First-principles data

With DFT-PBE, we obtain for HfSiC2 in R3m, No. 160 (remark: doubtful) a hole effective mass (harmonic mean over directions) of 1.164 m₀. Calculations on PbHfO3 in Pm-3m, No. 221 (on the lattice of PbTiO3) with DFT-PBEsol yield a hole effective mass (harmonic mean over directions) of 0.381 m₀. With PW91, we obtain for Ga3AlP3As in R3m, No. 160 a hole effective mass (harmonic mean over directions) of 0.232 m₀. With rev-vdW-DF2, we obtain for S in P3221, No. 154 a hole effective mass (harmonic mean over directions) of 1.529 m₀. With WC, we obtain for cotunnite-type SrH2 in Pnma, No. 62 (-1.2% biaxial strain in the (001) plane) a hole effective mass (harmonic mean over directions) of 2.286 m₀, an energy relative to the unstrained structure of 1.021 meV/atom and a mean biaxial stress (tension positive) of -0.972 GPa. With DFT (LDA), we obtain for Al3As2Sb in Cm, No. 8 (remark: doubtful) a hole effective mass (harmonic mean over directions) of 0.227 m₀. With DFT-PBEsol, we obtain for Cs2SnBr3I3 in Fmm2, No. 42 (+3% shear strain between [001] and [010]) (remark: doubtful: the gap is so narrow that the bands may be inverted) a hole effective mass (harmonic mean over directions) of 0.629 m₀. Calculations on InGaO3 in R3c, No. 161 (+5.4% shear strain between [1-100] and [11-20]) with DFT-PBEsol (remark: doubtful) yield a hole effective mass (harmonic mean over directions) of 1.432 m₀. Calculations on chalcopyrite-type NaPN2 (-2.4% biaxial strain in the (001) plane) with GLLB-SC yield a hole effective mass (harmonic mean over directions) of 1.482 m₀. Calculations on Ba2TiSnO6 in Pmm2, No. 25 (-0.5% biaxial strain in the (010) plane) with DFT-PBEsol (remark: doubtful) yield a hole effective mass (harmonic mean over directions) of 1.060 m₀. With DFT (LDA), we obtain for an isolated sheet of SnBiSbTe4 (+3% uniaxial strain in its plane, at right angles to a shortest lattice vector, other dimensions held) a hole effective mass (harmonic mean over directions) of 0.397 m₀. Calculations on 21R-SiC in R3m, No. 160 (+1.6% biaxial strain in the (0001) plane, other dimensions held) with vdW-DF-C09 yield a hole effective mass (harmonic mean over directions) of 0.500 m₀. Experimentally, unstrained SiC (phase not stated) has a hole mass of 1 m_e (mean value). Calculations on ordered ZnTe0.75S0.25 in Cc, No. 9 (P1 order with 42% unlike pairs) with PBE+D3(BJ) yield a hole effective mass (harmonic mean over directions) of 0.248 m₀. With DFT-r2SCAN, we obtain for BaSrSnTiO6 in Pmmm, No. 47 a hole effective mass (harmonic mean over directions) of 1.197 m₀. With DFT-PBEsol, we obtain for Sr2TiMnO6 in Fm-3m, No. 225 (remark: not the ground state; doubtful) a hole effective mass (harmonic mean over directions) of 2.830 m₀. With DFT-PBEsol, we obtain for ordered ZnS0.75Se0.25 in P3m1, No. 156 (+2% uniaxial strain along [11-20]) a hole effective mass (harmonic mean over directions) of 0.362 m₀, an energy relative to the unstrained structure of 2.036 meV/atom and a uniaxial normal stress (compression negative) of 1.716 GPa.